With DFT-r2SCAN, we obtain for FH3KO4P [P2_1/c, no. 14] a high-frequency dielectric constant ε_∞ (r2SCAN) of 2.12. With DFT-r2SCAN, we obtain for the (101) face of Pd6ZnZr [P4/mmm, no. 123] a work function Φ of 4.56 eV. With r²SCANh, we obtain for Be8Sn7GeAs12P4 [P1] a heat of formation of -0.27 eV per atom. With DFT-HSE06, we obtain for O7Pr2Ti2 [P2_1, no. 4] (remark: 4f levels left out) a computed band gap of 4.60 eV. With r²SCAN+rVV10, we obtain for the (201) surface of Nb2Ir [P42/mnm] a work function Φ of 4.04 eV. With DFT-r2SCAN, we obtain for FeTi4Zn [P4/mmm, no. 123] an elongation of the equilibrium crystal habit of 1, an equilibrium morphology flatness of 1.21, a dominant facet family's share of the equilibrium crystal shape (ECS) area of 24.3 %, a Wulff-averaged surface energy of 2.15 J m-2, an energy of formation for a particle 5 nanometres in size of 0.108 eV per atom and an equilibrium morphology sphericity of 0.96. With DFT-r2SCAN, we obtain for the (100) face of Ca3MgO [Pm-3m, no. 221] (remark: on the Ca2O side of (100), N next to Ca, H to O) an E_ads(dissociated NH3, adjacent fragments, r2SCAN) of -0.20 eV. Calculations on the (311) surface of rock-salt GaN [Fm-3m] with DFT-r2SCAN yield an E_surf of 1.36 J m-2. With DFT-r2SCAN, we obtain for the (112) face of GaTa [Cmcm, no. 63] an E_surf of 2.07 J m-2. With DFT-r2SCAN, we obtain for AsPt5Tl [P4/mmm, no. 123] a D_calc of 17.77 g/cm^3, an energy relative to the most stable decomposition products of 35 meV/atom, a crystal binding energy relative to isolated atoms of 4.94 eV per atom and a density of states at the Fermi level of 0.17 per eV per atom. With DFT-r2SCAN, we obtain for FePt4 [I4/m, no. 87] a D_calc of 18.71 g/cm^3, an energy relative to the most stable decomposition products of 66 meV/atom, a crystal binding energy relative to isolated atoms of 5.67 eV per atom and a density of states at the Fermi level of 0.99 per eV per atom. With PET-MAD, anharmonic (SCPH), on a structure that the potential relaxed and DFT didn't, we obtain for Bi3O6Y [R-3, no. 148] (temperature: 300) a lowest static mode wavenumber in the superlattice at 300 K from SCPH using a machine-learned force field of -55 cm-1, a lowest cell-doubling ω_static (SCPH, 300 K, MLIP) of -55 cm-1, a static SCPH frequency of the lowest zone-center optical mode (when polar) at 300 K using an MLIP of 43 cm-1, a SCPH anharmonicity parameter σ at T = 300 K with quantum nuclear motion, using a machine-learning interatomic potential of 0.35 and a lattice anharmonicity σ at 300 K (SCPH with a machine-learned force field, zero-point effects omitted) of 0.35. Calculations on Li6V2O7 [C2/c] with r²SCAN+rVV10 yield a volume of 8.6 Å³/atom. With DFT-r2SCAN, we obtain for N6Sc5Zr [C2/m, no. 12] an elongation of the equilibrium crystal habit of 1, an equilibrium morphology flatness of 1, a Wulff-averaged surface energy of 1.429 J m-2, an energy of formation for a particle 5 nanometres in size of -2.028 eV per atom and an equilibrium morphology sphericity of 0.81. Calculations on interstitial O in Ag3Sn2Ge3P6 [I-43m] with the study of a defect (r²SCAN, against HSE06's band edges) yield a defect formation energy at mid-gap under the most favorable growth conditions of 1.74 eV and a midgap interstitial formation energy E_form relative to the elemental phase of -1.42 eV. Calculations on BiP5 [P2_1/m, no. 11] with r²SCAN+rVV10 yield an elastic shear modulus of 33 GPa and a modulus of elasticity in tension of 82 GPa. With DFT-r2SCAN, we obtain for YTa3C4 [R-3m] (face: (0 0 1)) a relative area of the {001} form in the equilibrium morphology of 0.0 %. Calculations on Au2Cd4Mg5 [C2/m, no. 12] with DFT-r2SCAN yield a compression modulus of 60 GPa. Calculations on Cu3La2Zn2 [Cmcm, no. 63] with DFT-r2SCAN yield a square root of the Fermi-surface average of v_F² of 3.66 10⁵ m/s, a plasma energy along the a direction of 3.96 eV, a ħω_p,b of 3.04 eV and a c-axis plasma energy ħω_p of 3.15 eV. With r²SCAN+U+rVV10, we obtain for NiO3Te [Pnma, no. 62] a volume of 11.6 Å³/atom. Calculations on Zr2Co2Ga [Immm] with DFT-r2SCAN yield a magnetization M of 0.31 μB/atom. Calculations on MnAl3 [Pnma] (no spin) with DFT-r2SCAN yield a D_calc of 3.89 g/cm^3, a crystal binding energy relative to isolated atoms of 3.58 eV per atom and a density of states at the Fermi level of 0.135 per eV per atom. Experiment gives MnAl3 (phase not stated) a density of 3.896 g/cm³ (X-ray). With DFT-HSE06, we obtain for IrO7Sc3 [Pm, no. 6] a computed band gap of 1.80 eV. Calculations on InSbTe3 [R3m, no. 160] with vdW-DF3-opt2 yield a heat of formation of -0.18 eV per atom.